First-principles data

Compound	Symmetry	Functional	CB spin-splitting coefficient α [eV Å]
cubic Sr3AsCl3	Pm-3m	r²SCAN+SOC	0.00
cubic ScNaRb2Br6	Fm-3m	r²SCAN+SOC	0.00